Ru3RhAl4 (I4/mmm, no. 139), (100) slab, 10.5 Å thick film | HISS (remark: doubtful: it includes the strain energy of another functional's geometry) | specific surface energy: 2.63 J/m^2